Mg3CdCu6Ga2 in P3m1
functional: DFT (PBEsol)
E_form: -0.2 eV per atom

ScPdAuAg in #119
functional: DFT (PBEsol)
E_form: -0.6 eV per atom

Mn5Te4 in #87
functional: DFT (r2SCAN)
remark: doubtful: it includes the strain energy of another functional's geometry
E_form: 0.0 eV per atom

Pt2Ni3Si2 in #12
functional: r2SCAN+rVV10
remark: doubtful: it includes the strain energy of another functional's geometry
E_form: -0.5 eV per atom

NaAl2TaO6 in #148
functional: DFT (PBEsol)
E_form: -2.8 eV per atom

BeAg2GeS4 in #82
functional: DFT (PBEsol)
E_form: -0.5 eV per atom

Co4PtNi2 in #160
functional: MACE-MPA-0 (machine-learned potential)
E_form: 0.0 eV per atom

Ca3Hg2P4 in #12
functional: DFT (PBEsol)
E_form: -0.7 eV per atom

Cu2AgSn3Sb3 in #146
functional: optB88-vdW
E_form: 0.1 eV per atom

Mg2AgGaSe4 in #121
functional: DFT (r2SCAN)
E_form: -1.0 eV per atom

Ca2GeP2 in #36
functional: DFT (PBEsol)
E_form: -0.8 eV per atom

Ta4W2Mo3 in #164
functional: MS1
remark: doubtful: it includes the strain energy of another functional's geometry
E_form: -0.2 eV per atom

K2CuO2 in #139
functional: OFR2
remark: doubtful: it includes the strain energy of another functional's geometry
E_form: -1.1 eV per atom

ScFe6Ge4 in R-3m
functional: vdW-DF2
remark: not the ground state; doubtful: it includes the strain energy of another functional's geometry
E_form: 0.0 eV per atom

Nb5Te4 in #87
functional: r2SCAN+SOC
remark: doubtful: it includes the strain energy of another functional's geometry
E_form: -0.4 eV per atom

Ca3Ga2Ge2 in #71
functional: DFT (PBEsol)
E_form: -0.6 eV per atom

Hg2GeSiP4 in I-4
functional: DFT (PBEsol)
E_form: 0.0 eV per atom

Ti4CoPd in #123
functional: hybrid DFT (HSE06)
remark: doubtful: it includes the strain energy of another functional's geometry
E_form: -0.4 eV per atom

Fe3Sn in #194
functional: hybrid DFT (HSE06)
remark: doubtful: it includes the strain energy of another functional's geometry
E_form: 0.1 eV per atom

Gd4MnFe3Si4 in I-42m
functional: DFT (PBEsol)
E_form: -0.7 eV per atom

CaIrO3 (calcium iridate) in #63
functional: DFT (LDA)
remark: doubtful: it includes the strain energy of another functional's geometry
E_form: -2.1 eV per atom

Ba2Au2SnAs in #187
functional: r2SCAN+SOC
remark: doubtful: it includes the strain energy of another functional's geometry
E_form: -0.9 eV per atom

RuAl2 in #139
functional: SCAN
E_form: -0.9 eV per atom

CsRbKCdF5 in #44
functional: DFT (PBEsol)
E_form: -2.6 eV per atom

Co2InAg3Cu4 in Amm2
functional: TM
remark: doubtful: it includes the strain energy of another functional's geometry
E_form: 0.1 eV per atom

ordered Al0.75In0.25Se in #8
functional: DFT (LDA)
remark: doubtful: it includes the strain energy of another functional's geometry
E_form: -0.6 eV per atom

SnNi2Se3 in #164
functional: r2SCAN-L
remark: doubtful: it includes the strain energy of another functional's geometry
E_form: -0.3 eV per atom

Rh5Zn4Si in #123
functional: DFT (PBEsol)
E_form: -0.5 eV per atom

ordered Sr0.25Ca0.75Mg0.25Zn0.75 in #69
functional: WC
remark: doubtful: it includes the strain energy of another functional's geometry
E_form: -0.1 eV per atom

BaPd4B in #62
functional: hybrid DFT (HSE06)
remark: doubtful: it includes the strain energy of another functional's geometry
E_form: -0.6 eV per atom

Y2TeSe2 in #12
functional: PET-MAD-S 1.6 (machine-learned potential)
E_form: -2.0 eV per atom

LaRhAsO in #129
functional: DFT (LDA)
remark: doubtful: it includes the strain energy of another functional's geometry
E_form: -2.1 eV per atom